a mean-field microkinetic model on optB88-vdW//rev-vdW-DF2 (worse than guessing on published processes) gives thermal ALD of Al3Ti on Al-terminated Al3Ti(110) from Ti(N(CH3)2)4, then Al(N(CH3)2)3, then H2 (doses: 10 Pa for 2 s then 100 Pa for 10 s then 100 Pa for 10 s, with 5 s purges) (remark: this model missed its lab check; the model has no sink for the precursor's carbon, so any that stays limits growth; saturation is unsure, as dense layers rebuild the surface; no growth of Al3Ti, with solid TiC favoured; that may be false, as this functional puts deposition too far uphill) a net growth per cycle of aluminum at a deposition temperature of 100 °C of 0.00 atoms/nm² and a net growth per cycle of titanium at a deposition temperature of 100 °C of 0.00 atoms/nm².
a mean-field microkinetic model on rev-vdW-DF2 (worse than guessing on published processes) predicts that thermal ALD of RuAl on Al-terminated RuAl(100) from Ru(acac)2(CO)2, then AlCl3, then H2 (doses: 10 Pa for 2 s then 100 Pa for 10 s then 100 Pa for 10 s, with 5 s purges, acac: acetylacetonate) (remark: this model missed its lab check; the model has no sink for the precursor's carbon, so any that stays limits growth; saturation is unsure, as dense layers rebuild the surface; no growth of RuAl, with solid Al2O3 favoured; that may be false, as this functional puts deposition too far uphill) has a net growth per cycle of aluminum at a deposition temperature of 200 °C of 0.00 atoms/nm² and a net growth per cycle of ruthenium at a deposition temperature of 200 °C of 0.00 atoms/nm².